hydroxylated (001) face of monoclinic-phase HfO2 bearing 7.6 bridging OH groups per square nanometer, surface Hf atom (bonded to 6 O, and to F of the adsorbate; 1.1 Å below the adsorbate-free surface's top heavy atom) beside reacted hexafluorobutadiene (turned into C4HF6 (with H from the slab, on Hf and O)), surface coverage 0.95 nm⁻² by r2SCAN+rVV10 (remark: other products may be lower) → shortest Hf-O bond distance 2.02 Å, longest Hf–O bond 2.32 Å, Hf–F bond length to the adsorbate 2.45 Å